Simulation summary

Compound; Case; Functional; Remark; Result
aminated monoclinic HfO2(001), with 3.8 bridging NH2 and 3.8 bridging OH per nm²; reaction N-H* + RuO4 → N-RuO3(OH)* (with one of the surface's N pulled off it and onto the Ru in the product's settled form), 1.06 nm² cell, gas at 10 Pa; transition-state theory on r2SCAN+rVV10; "this method missed its lab check on sticking probabilities; the slab has a lower form"; base-10 logarithm of the reverse rate coefficient in s⁻¹ at 250 °C -2.3
pristine TiN(100); "reaction Mo(CO)6 → Mo(CO)5* + CO* at a full inhibitor layer of benzotriazole (bound by benzotriazole → C6H4N3* + ½ H2; 5.0 per nm²), less one molecule per cell,, at a gas pressure of 10 Pa, in a 1.78 nm² simulation cell"; transition-state theory on optB88-vdW//r2SCAN+rVV10; "not checked against measurements; a higher saddle may lie on the way; with estimated vibrations"; "Arrhenius activation energy referenced to the adsorbed state at 250 °C 3.54 eV; log10 of the surface reaction rate constant relative to the adsorbed state, k in s⁻¹, T = 250 °C -23.5; log10 of the reaction probability per impingement at T = 250 °C -36.2"
a-SiO₂ with 4.1 F/nm²; reaction Mo(PhEt)2 → Mo(PhEt)* + PhEt (Mo(PhEt)2 = bis(ethylbenzene)molybdenum), 1.45 nm² periodic slab model; optB88-vdW//r2SCAN+rVV10; "not checked against measurements; a structure isn't fully relaxed; one patch of a glass that a learned potential made; the slab has a lower form"; "ΔE_rxn (separated reactants → separated products) 2.84 eV; reaction energy from the separated reactants to the separated products, with the surface annealed 2.27 eV"
bare tungsten(110); "reaction MoCl5 → MoCl4* + Cl* at a full inhibitor layer of butanal (bound by butanal → C4H7O* + ½ H2; 4.0 per nm²), less one molecule per cell,, at a gas pressure of 10 Pa, in a 1.48 nm² simulation cell"; transition-state theory on r2SCAN+rVV10; "not checked against measurements; other bonds change too; the inhibitors move aside, over an unknown barrier; with estimated vibrations"; "Arrhenius activation energy referenced to the adsorbed state at 400 °C 0.84 eV; log₁₀ of the Arrhenius prefactor for the surface reaction starting from the adsorbed state, in s⁻¹, at 400 °C 13.2; log10 of the surface reaction rate constant relative to the adsorbed state, k in s⁻¹, T = 400 °C 6.9; base-10 logarithm of the reverse rate coefficient in s⁻¹ at 400 °C 12.4; log10 of the gross forward rate per site in s⁻¹ at 400 °C, not corrected for the reverse reaction 4.1"
bare Ru(0001); "reaction [C9H21NO3Si]H* + Ru(EtCp)2 → [C9H21NO3Si]Ru(EtCp)* + EtCpH (Ru(EtCp)2 = bis(ethylcyclopentadienyl)ruthenium) at a full inhibitor layer of (3-aminopropyl)triethoxysilane (bound by APTES → SiC9H22NO3* + ½ H2; 1.3 per nm²), 1.57 nm² cell, gas at 10 Pa"; transition-state theory on r2SCAN+rVV10; "not checked against measurements; from a constrained structure, not a true saddle; with estimated vibrations"; "log₁₀ of the Arrhenius prefactor for the surface reaction starting from the adsorbed state, in s⁻¹, at 250 °C 12.8; log10 of the surface reaction rate constant relative to the adsorbed state, k in s⁻¹, T = 250 °C -11.6"